First-principles data

DFT (r2SCAN) gives ordered TbSe0.5S1.5 (space group No. 9) a volume of 21 A^3/atom.
DFT (r2SCAN) predicts that Ag2TcF6 (space group P42/mnm) has a volume of 16 A^3/atom.
DFT (PBEsol) gives La13Sm3Mg4Cu4 (space group No. 160) a volume of 29 A^3/atom.
r2SCAN+rVV10 predicts that Cs2SrMgBi2 (space group No. 11) has a volume of 43 A^3/atom.
r2SCAN+U predicts that Sr2La2CoW2O12 (space group No. 166) has a volume of 13 A^3/atom.
r2SCAN+rVV10 predicts that Mg2Al2Se5 (space group No. 4) has a volume of 25 A^3/atom.
DFT (r2SCAN) predicts that Y4AsP2 (space group No. 15) has a volume of 26 A^3/atom.
r2SCAN+U+rVV10 predicts that NbVCl4 (space group No. 13) has a volume of 22 A^3/atom.
DFT (r2SCAN) gives TlCuMnS2 (space group Cc) a volume of 20 A^3/atom.
DFT (r2SCAN) predicts that LaLu2AcTe6 (space group Amm2) has a volume of 34 A^3/atom.
hybrid DFT (HSE06) predicts that KAgAu2Se2 (space group No. 12) has a volume of 31 A^3/atom.
r2SCAN+U predicts that CdI2-type vanadium diiodide has a volume of 35 A^3/atom.